Calculated properties

- HfSi4Ti3 (Pmc21, #26): PET-OMat-S (machine-learned potential) ΔE relative to the Pm ordered structure (30% unlike pairs) 6.522 meV per atom